Computed values

With r2SCAN+rVV10, we obtain for the reaction SnCl2(g) → SnCl2* (addition to dangling bonds; the Sn atom bridges the two sites) at neighbouring atoms of two dimers in one row (bare Ge and bare Ge) on clean Ge(001)-2×1 (2.56 nm² cell) (remark: the saddle may be that of another motion) a distance between Sn and Ge at the transition state, the shorter of two bonds the reaction forms of 2.68 Å, a distance between Sn and Ge at the transition state, the longer of two bonds the reaction forms of 3.11 Å and a lower bound on the size of the imaginary frequency along the reaction coordinate at the TS of 28 1/cm.